compound & space group & theory & formation energy [eV/atom] \\
\hline
TiNbCl & No. 164 & vdW-DF-cx & -0.78 \\
Na$_{4}$TlF$_{5}$ & No. 166 & r²SCAN+rVV10 & -2.73 \\
La2HfN3Cl & P4/nmm & DFT-PBE & -1.75 \\
Cs$_{2}$OsO$_{4}$F$_{2}$ & No. 44 & r²SCAN+rVV10 & -1.93 \\
LiYSe$_{2}$ & No. 156 & DFT (r2SCAN) & -1.94 \\
Ba$_{3}$AsI$_{3}$ & No. 198 & r²SCAN+rVV10 & -1.84 \\
Cs$_{2}$LiAlF$_{6}$ & No. 164 & DFT-PBE & -3.18 \\
K3Na3Au2S4 & R32 & hybrid DFT (HSE06) & -1.00 \\
Eu2NH2 & P-3m1 & DFT (r2SCAN) & -0.84 \\
NiCrO(PO$_{4}$) & No. 15 & DFT (r2SCAN) & -2.15 \\
silver(I) hexafluoroarsenate & No. 166 & DFT (r2SCAN) & -2.07 \\
Rb$_{2}$As$_{3}$ & No. 69 & r²SCAN+rVV10 & -0.54 \\
CaCo$_{4}$B & No. 191 & DFT (r2SCAN) & -0.04 \\
Ba$_{3}$Bi$_{2}$Si$_{3}$O$_{12}$ & No. 11 & HSEsol & -2.65 \\
antimony(V) fluoride & No. 4 & r²SCAN+U & -2.41 \\
NaY(CO3)2 & R-3 & DFT (r2SCAN) & -2.28 \\